When aqueous [Al(C6H4O2)3]³⁻ (octahedral, singlet, ligand bound by 6 phenolic O; ligand, in any protonation state: catecholate) is calculated with B3LYP-D4/C-PCM with no outer waters, the aluminum–phenolic O bond length is 1.922 Å.